[r2SCAN] CaCeCuS4 [P21/m]: normalized first moment of the occupied S 3p projected density of states about E_F = -3.08 eV
[r2SCAN+rVV10] Zn2(BO3)(OH)·H2O [P1]: average atomic basin volume of zinc from Bader analysis = 11.0 Å^3, average atomic basin volume of hydrogen from Bader analysis = 2.2 Å^3, average atomic basin volume of boron from Bader analysis = 1.7 Å^3, average atomic basin volume of oxygen from Bader analysis = 17.2 Å^3
[r2SCAN] Zr4Pt [I4/m]: 4d orbital population per Zr atom (occupied states) = 3.1, normalized first moment of the occupied Zr 4d projected density of states about E_F = -1.61 eV, 5d orbital population per Pt atom (occupied states) = 8.9, normalized first moment of the occupied Pt 5d projected density of states about E_F = -4.12 eV
[r2SCAN+rVV10] Hg3SeS2 [Cc]: K/G = 4.58, longitudinal elastic wave velocity (v_l) = 3.13 km s⁻¹, shear wave velocity = 1.29 km s⁻¹, average acoustic velocity = 1.46 km s⁻¹, θ_Debye = 145 K, minimum lattice thermal conductivity κ_min = 0.36 W m⁻¹ K⁻¹
[r2SCAN+rVV10] AgSb2TeSe3 [R-3m], 121Sb Mössbauer spectroscopy: mean isomer shift δ with respect to InSb = -6.19 mm/s
[r2SCAN + SOC] Y7CoI12 [R-3]: spin splitting ΔE_VB = 0.00 meV, linear-in-k valence-band spin-splitting parameter = 0.00 eV Å, conduction-band spin splitting = 0.00 meV, CB spin-splitting coefficient α = 0.00 eV Å
[r2SCAN+rVV10] Ca2GeTe3 [Immm]: K/G = 1.55, longitudinal elastic wave velocity (v_l) = 4.14 km s⁻¹, shear wave velocity = 2.44 km s⁻¹, average acoustic velocity = 2.70 km s⁻¹, θ_Debye = 258 K, minimum lattice thermal conductivity κ_min = 0.52 W m⁻¹ K⁻¹
[r2SCAN] SrLa2Mg3 [P4/mmm]: reflectance at 450 nm = 52 %, reflectance at 550 nm = 59 %, reflectance at 633 nm = 58 %, reflectance at 650 nm = 58 %
[r2SCAN + SOC] Rb3K2AgBr6 [C2/m]: spin splitting ΔE_VB = 0.00 meV, linear-in-k valence-band spin-splitting parameter = 0.00 eV Å, conduction-band spin splitting = 0.00 meV, CB spin-splitting coefficient α = 0.00 eV Å
[r2SCAN+rVV10] NH4Y(C2O4)(SO4)·H2O [P21/c]: cell volume per atom = 9.3 A^3/atom
[r2SCAN] MgNi2Sn [P63/mmc]: worst-axis ρ_0λ = 11.2 ×10⁻¹⁶ Ω m²
[r2SCAN+rVV10] Ir4SnBi12 [Im-3]: 5d orbital population per Ir atom (occupied states) = 8.2, normalized first moment of the occupied Ir 5d projected density of states about E_F = -2.83 eV, 5s orbital population per Sn atom (occupied states) = 1.9, normalized first moment of the occupied Sn 5s projected density of states about E_F = -6.82 eV, 5p orbital population per Sn atom (occupied states) = 2.1, normalized first moment of the occupied Sn 5p projected density of states about E_F = -2.70 eV
[r2SCAN] Cu3Si [Pmmn]: unscreened free-carrier plasma energy ħω_p = 7.23 eV, minimum unscreened plasma energy over polarizations = 6.53 eV, negative of the ratio of the real to the imaginary part of the permittivity at 633 nm = 0.16, percentage of solar radiation absorbed by an opaque slab = 32 %, visible light transmittance of a 10 nm film = 37 %, avg. Im ε_inter for λ from 800 to 2500 nm = 20
[r2SCAN] Sc3RhN [Cmcm]: reflectance at 450 nm = 40 %, reflectance at 550 nm = 36 %, reflectance at 633 nm = 45 %, reflectance at 650 nm = 47 %
[HSE06] ordered K0.5Na0.5GaBr4 [R-3]: calculated electronic band gap = 4.76 eV
[r2SCAN+rVV10] Na2ErScTe4 [P2/m]: electron effective mass along b = 0.45 m_e, electron eff. mass (2° off the (100) normal) = 0.64 m_e, m_e* at 2° from c = 1.1 m_e
[r2SCAN + SOC] ordered Na0.625Li0.375Cl [R-3m]: spin splitting ΔE_VB = 0.00 meV, linear-in-k valence-band spin-splitting parameter = 0.00 eV Å, conduction-band spin splitting = 0.00 meV, CB spin-splitting coefficient α = 0.00 eV Å
[r2SCAN] Sc2CuZn [P4/mmm]: closest Sc–Cu contact distance = 2.84 Å, closest Sc–Zn contact distance = 2.84 Å
[r2SCAN] ZrNiAl [Pnma]: spectral width of the indefinite-permittivity range = 0.00 eV, avg. Im ε_inter for λ from 800 to 2500 nm = 41
[r2SCAN+rVV10] C14H16F5N3O [P-1]: mean Bader charge on carbon atoms = 0.49 e, mean Bader charge on hydrogen atoms = 0.04 e, mean Bader charge on oxygen atoms = -0.74 e, mean Bader charge on nitrogen atoms = -1.10 e, mean Bader charge on fluorine atoms = -0.67 e
[r2SCAN+rVV10] CeH2Cl [P-3m1]: electron eff. mass (ab plane) = 7.0 m_e
[r2SCAN] Eu2RhCuIn4 [Amm2]: J_s = 0.90 T, Fermi-level spin polarization = 41 %
[r2SCAN+rVV10] BiN2F3 [P21/m]: bulk modulus = 12 GPa
[r2SCAN shifted to the HSE06 gap] AgCuAl2S4 [I-42m]: n(E ⊥ c) at 589 nm = 2.40, index of refraction for c-polarized light (589 nm) = 2.48